First-principles data

We ran PBEsol on r²SCAN+rVV10 geometries on Sr-site co-doped Ruddlesden-Popper Sr₅Ti₄O₁₃ (1 La + 1 Na per 2-formula-unit cell) (lowest arrangement found, stress-free, space group P1, the ideal Ruddlesden-Popper cell's axes a ≤ b) (remark: not checked against measurements) and found that its mean Z*aa(Na) is 1.11 e, its mean Born effective charge Z*bb of Na is 1.11 e, its mean Z*cc(Na) is 1.42 e, its mean Z*aa(Ti) is 6.88 e, its mean Born effective charge Z*bb of Ti is 6.88 e and its mean Z*cc(Ti) is 5.70 e.